Calculated properties

formula & symmetry & theory & volume [Å^3/atom] \\
\hline
Lu5C & R-3m & DFT-r2SCAN & 25.0 \\
cubic RhNiAl2 & #225 & BEEF-vdW & 13.0 \\
tetragonal ZnSc2SnN4 & #82 & mBEEF & 14.2 \\
orthorhombic LaRu2B2 & #70 & DFT-HSE06 & 14.9 \\
SrZrF6 & Cmme & MS1 & 14.1 \\
YScAl2N4 & P4mm & MACE-MPA-0 (machine-learned potential) & 11.3 \\
monoclinic K2AcScSe4 & #10 & MACE-MPA-0 (machine-learned potential) & 31.1 \\
tetragonal Mg6InSn & #123 & rMS-RPBEl & 23.0 \\